First-principles data

orthorhombic Na2CuGaF7 (Imma) / r2SCAN / magnetic moment per atom 0.00 μB/atom
tetragonal LaMn4Sn2 (P4/nmm) / r2SCAN / magnetic moment per atom 0.56 μB/atom